DFT results

Formula	Symmetry	System	Theory	Remark	Result
zinc-blende AlAs	F-43m	oxygen interstitial migration, -2 charge state	r2SCAN	-	migration barrier for 3D diffusion 2.49 eV
4H-SiC	P63mc	palladium interstitial migration, neutral	r2SCAN	-	barrier to migration along the (0 0 1) plane 0.80 eV; upper-bound migration barrier for 3D percolation 1.81 eV
BAs	-	H migration by the interstitial mechanism, zinc-blende, charge -1	RPA+ on HSE06's orbitals	this method missed its lab check	activation energy for 3D migration 1.11 eV
α-quartz GeO2	P3121	diffusion of oxygen-site chlorine via oxygen vacancies, +1 charge state	r2SCAN	-	migration barrier E_m in the [0 0 1] direction 3.52 eV; highest TS energy among impurity hops 3.52 eV; upper-bound migration barrier for 3D percolation 3.64 eV